Calculated properties

## free-standing (001) slab of monoclinic (P21/c) ZrO<sub>2</sub> with 6 cation layers, 2×1 cell, bare, doped with 1 N for O and 1 F for O per 54 Å² cell, dopants in the outermost cation layer
r²SCAN+rVV10 results
remark: not checked against measurements
closest N···F contact distance: 4.04 angstrom
mean bond-vector change far from the dopant atoms: 0.00 angstrom